{"formula": "α-Al2O3", "sg": "R-3c", "case": "Ca on Al's site next to La on Al's site, charge 0, spin 1/2, about C1 symmetry, nucleus: O with 4 Al at 1.85 to 1.99 Å, 2.58 Å from the atom with the most spin", "xc": "r2SCAN on HSE06 geometries", "remark": "in a test radical the isotropic part was over 25% off the all-electron value", "a_iso(¹⁷O) [MHz]": -4.03, "anisotropic ¹⁷O hyperfine coupling constant b (A∥ = a + 2b) [MHz]": -4.81}
{"formula": "monoclinic HfO2", "sg": "P21/c", "case": "Nb replacing Hf next to an interstitial H atom (Nb_Hf–H_i), charge +1, spin 1/2, about C1 symmetry, nucleus: O with 1 Nb at 2.09 Å and 3 Hf at 2.15 to 2.25 Å, 2.09 Å from the atom with the most spin", "xc": "r2SCAN on HSE06 geometries", "remark": "in a test radical the isotropic part was over 25% off the all-electron value", "a_iso(¹⁷O) [MHz]": -4.80, "anisotropic ¹⁷O hyperfine coupling constant b (A∥ = a + 2b) [MHz]": -6.48}